{"compound": "pristine monoclinic HfO2(001)", "system": "Si atom (in H7NSi3; bonded to 2 H and N, and to O of the surface; one of 2 alike) of reacted trisilylamine (split into H8NSi3 (on Hf and O) and H (on Hf)), coverage 0.95 per nm²", "method": "r2SCAN+rVV10", "remark": "the surface is metastable, as it has a lower form; other products may be lower", "shortest Si-H bond distance [Å]": 1.47, "longest Si–H bond [Å]": 1.53, "Si-N bond distance [Å]": 1.70, "r(Si_ads–O_surf) [Å]": 1.65, "perpendicular height above the outermost heavy atom of the adsorbate-free substrate [Å]": 1.4}